The (101) face of LaTa₂Fe₃ in No. 123 (11.6 Å thin film) was studied in r²SCAN+rVV10, where its electronic density of states near the Fermi level (within about 0.2 eV) equals 0.863 states/eV per atom.
ordered Zr₀.₅Hf₀.₅O₂ in No. 88 was studied in MACE-MPA-0 (machine-learned potential), where its cell volume per atom equals 11.5 Å3/atom.
Within DFT-HSE06, Nb8CuRh7 in I4/mmm (middle pair) (remark: doubtful: it includes the strain energy of another functional's geometry) is found to have an E_int of the pair (< 0 for attraction) of 0.065 eV.
Within DFT-HSE06, La2Pd3InSn4 in P-4m2 is found to have an electronic density of states near the Fermi level (within about 0.4 eV) of 0.323 states/eV per atom.
A neutral Zn-on-Ni antisite defect in ScNiZn₃ in No. 221 (30-atom host supercell) was studied in DFT (LDA), where its electronic density of states near the Fermi level (within about 0.4 eV) equals 0.484 states/eV per atom.
Sr₆V₄AsO₁₅ in No. 160 was studied in DFT-r2SCAN, where its maximum local spin moment equals 0.361 μ_B.
The (100) surface of MnNi3 in I4/mmm (3.5 Å film) was studied in DFT-PBEsol, where its mean nearest-neighbour (NN) spacing equals 2.384 Å, its slab thickness d between the centres of the outermost atoms equals 2.466 Å and its shortest nearest-neighbor distance equals 2.347 Å.
Within DFT (LDA), the (010) face of Sc₇Co₂Se₂ in No. 44 (13.8 Å thin film) (remark: doubtful: it includes the strain energy of another functional's geometry) is found to have a surface energy γ of 1.92 J/m².